Simulation summary

Calculations on the (02-21) surface plane of trigonal MnCo2Si2 (P-3m1) with DFT (r2SCAN) yield a work function of 4.39 eV.
With DFT (r2SCAN), we obtain for the (01-12) surface plane of rhombohedral NiB4 (R-3m) (non-spin-polarized) a work function of 4.94 eV.